Within r2SCAN meta-GGA, the (100) Ti2SiGe3 surface (#5) (t_film = 8.7 Å) (remark: doubtful: it includes the strain energy of another functional's geometry) is found to have a surface energy γ of 1.5 J/m².

Within DFT (PBEsol), the (110) LiPd2Cu surface (#225) (t_film = 4.2 Å) (remark: doubtful: it includes the strain energy of another functional's geometry) is found to have a surface energy γ of 1.4 J/m².

Within PET-OMat-S (machine-learned potential), the (10-10) surface of hexagonal Na3Sb (P63/mmc) (4.6 Å film) is found to have a surface energy γ of 0.4 J/m².

the (010) Zr3TiN2 surface (#38) (t_film = 15.4 Å) was studied in DFT (PBEsol) (remark: doubtful: it includes the strain energy of another functional's geometry), where its surface energy γ equals 2.5 J/m².

Within DFT-LDA, the (010) surface of NbWO4 (Cmmm) (7.0 Å film) (remark: doubtful: it includes the strain energy of another functional's geometry) is found to have a surface energy γ of 1.5 J/m².

Within MACE-MPA-0 (machine-learned potential), the (111) bcc Mo surface (t_film = 6.3 Å) is found to have a surface energy γ of 3.2 J/m². Measurements on Mo (Im-3m) find a mean surface energy of 1.96 J/m² (solid at melting point).

Within PBEsol+D3, the (100) β-InGaO3 surface (t_film = 19.1 Å) (remark: doubtful: it includes the strain energy of another functional's geometry) is found to have a surface energy γ of 0.8 J/m².

Within SevenNet-0 (machine-learned potential), the (110) surface of AlTaO4 (C2/m) (3.6 Å film) is found to have a surface energy γ of 0.7 J/m².